DFT results

rev-vdW-DF2//r2SCAN+rVV10 run on a-SiO2 (4.1 OH/nm²), inhibitor layer of butyl(dimethylamino)dimethylsilane (bound by SiMe2(nBu)(NMe2) + H* → SiC6H15* + C2H7N), 1.45 nm² cell (remark: r2SCAN+rVV10 missed its lab check on layers' densities and losses; one patch of a glass that a learned potential made; the slab has a lower form) finished: incremental reaction energy per molecule from 0 to 0.7 molecules per nm² = -1.19 eV, incremental reaction energy per molecule from 0.7 to 1.4 molecules per nm² = -1.04 eV, incremental reaction energy per molecule from 1.4 to 2.1 molecules per nm² = -1.12 eV, incremental reaction energy per molecule from 2.1 to 2.8 molecules per nm² = -0.56 eV